When CsPaCl5 in C2/c is calculated with r2SCAN+rVV10, the formation energy per atom is -2.3 eV atom⁻¹.
We ran r²SCAN on MnCu2Zn in Pmn21 and found that its net magnetization is 0.0 μB per atom.
We ran r2SCAN+U on Mg14ZnMnO16 in Pmmm and found that its number of electrons in occupied 3d states per Zn atom is 9.9, its occupied Zn 3d band centre relative to the VBM is -5.93 eV, its number of electrons in occupied 3d states per Mn atom is 5.2, its occupied Mn 3d band centre relative to the VBM is -2.62 eV, its number of electrons in occupied 2p states per O atom is 5.5 and its occupied O 2p band centre relative to the VBM is -3.96 eV.
When Pd2PtSe6 in C2/m is calculated with r2SCAN+rVV10, the average volume per atom is 22 Å³ per atom.
When SrCu2GeSe4 in I222 is calculated with r²SCAN, the Sr-site Vzz is 1.87 ×10²¹ V/m², the electric field gradient asymmetry η at the strontium nucleus is 0.78, the abs(CQ) for Sr is 13.8 MHz, the highest zero-field quadrupole resonance frequency of the Sr nuclei is 2.19 MHz, the Cu-site Vzz is -7.64 ×10²¹ V/m² and the electric field gradient asymmetry η at the copper nucleus is 0.17.
We ran r²SCAN on Th3PN6 in Cmc21 and found that its shortest P–N bond length is 1.65 Å and its shortest Th–N bond length is 2.29 Å.
When Au(O2)F4 in P-1 is calculated with r2SCAN+rVV10, the electron effective mass is 2.20 m₀.
We ran r²SCAN on neodymium sulfate (Nd2(SO4)3) in C2/c and found that its splitting of the top two valence bands is 0.00 eV.
We ran r2SCAN+rVV10 on C9H12OS5 in P-1 and found that its number of electrons in occupied 3p states per S atom is 3.9 and its occupied S 3p band centre relative to the VBM is -2.86 eV.
When Ag3Cu2PuO6 in C2/m is calculated with r2SCAN+U, the number of electrons in occupied 4d states per Ag atom is 9.7, the occupied Ag 4d band centre relative to the VBM is -3.54 eV, the number of electrons in occupied 3d states per Cu atom is 9.2, the occupied Cu 3d band centre relative to the VBM is -2.34 eV, the number of electrons in occupied 6d states per Pu atom is 1.6 and the occupied Pu 6d band centre relative to the VBM is -4.80 eV.
We ran r²SCAN on MnRhPt2 in Cmmm and found that its electronic density of states at the Fermi level N(EF) is 0.68 per eV per atom.
When CrPd15Sn4 in P4/mmm is calculated with r²SCAN, the DOS(EF) (with SOC) is 0.44 per eV per atom.
We ran r2SCAN+rVV10 on CsCdNpS3 in Cmcm and found that its energy above the convex hull is 14 meV/atom, its cohesion energy is 4.25 eV atom⁻¹, its mass density is 5.45 g/cm^3 and its energy of formation including the spin-orbit interaction is -1.508 eV atom⁻¹.
We ran r2SCAN with spin–orbit coupling on CrPTe in P213 and found that its local orbital moment on Cr for spin quantisation along the a axis is -0.014 μ_B.
When Sr2NiPd4Ge3 in P-4m2 is calculated with r²SCAN, the shortest Pd–Ge bond length is 2.52 Å, the shortest Ni–Pd bond length is 2.53 Å and the shortest Sr–Pd bond length is 3.29 Å.
When Sc5Au2Sb in I4/mcm is calculated with r²SCAN, the Bader volume averaged over Sc sites is 13.3 Å3, the Bader volume averaged over Au sites is 32.7 Å3 and the Bader volume averaged over Sb sites is 40.3 Å3.
We ran r2SCAN+rVV10 on Na2Pb3Cl8 in C2/m and found that its number of electrons in occupied 6s states per Pb atom is 2.0, its occupied Pb 6s band centre relative to the VBM is -5.84 eV, its number of electrons in occupied 6p states per Pb atom is 1.3, its number of electrons in occupied 3p states per Cl atom is 5.5 and its occupied Cl 3p band centre relative to the VBM is -1.77 eV.
When ScHfIn in I4mm is calculated with r²SCAN, the unscreened Drude plasma frequency ħω_p is 3.92 eV, the minimum principal-axis bare plasma energy ħω_p,min is 2.15 eV, the lowest plasmon energy ħω_pl is 13.41 eV, the absorptance averaged over the solar spectrum in the opaque limit is 45 %, the visible light transmission (VLT) through a 10 nm film is 22 % and the hyperbolic window width is 0.13 eV.
When La2Zn2Si in C2/m is calculated with r²SCAN, the electronic density of states at the Fermi level N(EF) is 0.73 per eV per atom.
We ran r²SCAN on Ba2NdIrO6 in Fm-3m and found that its volume-normalised absorption cross-section of a small spherical particle in water over 400–700 nm is 7.9 μm²/μm³ and its volume-normalised absorption cross-section of a small spherical particle in water over 700–1350 nm is 1.1 μm²/μm³.
When CaZrPd2 in P4/mmm is calculated with r²SCAN, the L* value is 76, the CIE 1976 a* coordinate is 1, the b* (CIELAB color) is 8 and the C* value in CIELAB color space is 8.
When Ba2Fe2O5 in Imma is calculated with r2SCAN+U, the log-log slope of magnetic moment versus volume is 0.09 and the bulk modulus B is 113 GPa.
We ran r2SCAN+rVV10 on PbZnInCl5 in C2/c and found that its occupied In 5s band centre relative to the VBM is -1.61 eV, its number of electrons in occupied 5p states per In atom is 0.7, its number of electrons in occupied 3p states per Cl atom is 5.5 and its occupied Cl 3p band centre relative to the VBM is -2.40 eV.
We ran r2SCAN+rVV10 on tin(II) tetrachloroaluminate (Al2SnCl8) in C2/c and found that its electron effective mass m* (in-plane) is 1.8 m₀, its electron effective mass for density of states calculations is 4.6 m₀, its effective density of states for electrons at T = 300 K is 2.5e+20 cm^-3, its CB1–CB2 separation is 0.00 eV, its effective mass of holes is 4.5 m₀ and its in-plane hole effective mass m*h,∥ is 4.1 m₀.
When Zn2Mn(PO4)2 in P-1 is calculated with r2SCAN+U, the formation energy per atom is -2.3 eV atom⁻¹.
We ran r2SCAN shifted to the HSE06 gap on PdClF2 in P1 and found that its n(589 nm) at 49° from the a axis is 3.09, its refractive index at 589 nm for light polarized at 24° to b is 3.54 and its refractive index at 22° from [001] at a wavelength of 589 nm is 4.65.
We ran r²SCAN on Ag5AuZn2 in Pbam and found that its ρλ figure of merit along the worst transport axis is 12.1 ×10⁻¹⁶ Ω m².
We ran r²SCAN on NbRhGa in P-6m2 and found that its ħω_p is 5.68 eV, its Fermi velocity vF (rms) is 6.79 ×10⁵ m/s, its ρλ is 10.4 ×10⁻¹⁶ Ω m², its lowest Drude plasma frequency is 4.69 eV, its largest principal value of ωp is 7.26 eV and its ρ0λ along the best axis is 6.37 ×10⁻¹⁶ Ω m².
We ran r²SCAN on Pd2PtSn4 in C2/m and found that its second-order elastic constant C11 is 213 GPa, its second-order elastic constant C12 is 74.2 GPa, its second-order elastic constant C13 is 62.9 GPa, its second-order elastic constant C22 is 96.7 GPa, its second-order elastic constant C23 is 86.3 GPa and its second-order elastic constant C33 is 142 GPa.
We ran r²SCAN on Zn2SiO5 in Imm2 and found that its elastic shear modulus is 31.8 GPa, its E is 86.3 GPa, its transverse contraction ratio is 0.36, its mass density is 3.66 g/cm^3, its bulk modulus B is 97.2 GPa and its universal anisotropy index (5G_V/GR + KV/KR − 6) is 0.66.
When C12H12FeO6 in P21/c is calculated with r2SCAN+rVV10, the elastic shear modulus is 14.6 GPa, the E is 38.1 GPa, the transverse contraction ratio is 0.30, the mass density is 1.78 g/cm^3, the bulk modulus B is 18.9 GPa and the universal anisotropy index (5G_V/GR + KV/KR − 6) is 7.4.
When Remeika phase Pr3Rh4Sn13 is calculated with r²SCAN, the electronic density of states at the Fermi level N(EF) is 0.31 per eV per atom.